fluorinated (-111) facet of m-HfO2 carrying 18.3 F per nm², one impact of a neutral 25 eV Ar atom, incident at 30° from the normal, on a line that passes 1.72 Å from F 1.0 Å above the top and 1.09 Å from Hf 0.5 Å below the top, slab at 0 K | r2SCAN molecular dynamics (remark: one trajectory, not a mean) | maximum depth d_max of Ar below the topmost host atom (negative above it): -1.04 Å | distance of closest approach between the projectile and any F atom: 1.72 Å | distance of closest approach between the projectile and any Hf atom: 1.88 Å | distance of closest approach between the projectile and any O atom: 2.16 Å | highest single-atom oxygen recoil energy in the target: 0.72 eV | highest single-atom hafnium recoil energy in the target: 1.59 eV
Si(111) surface with every top-layer atom capped by a single Cl, one impact of a neutral 25 eV Ar atom, straight down the normal, aimed 1.72 Å off the Cl atom sitting 2.1 Å above the top and 1.72 Å off the Si atom at the top, slab at 0 K | r2SCAN molecular dynamics (remark: one trajectory, not a mean) | maximum depth d_max of Ar below the topmost host atom (negative above it): -0.58 Å | distance of closest approach between the projectile and any Cl atom: 2.03 Å | distance of closest approach between the projectile and any Si atom: 1.68 Å | highest single-atom silicon recoil energy in the target: 5.96 eV | highest single-atom chlorine recoil energy in the target: 4.09 eV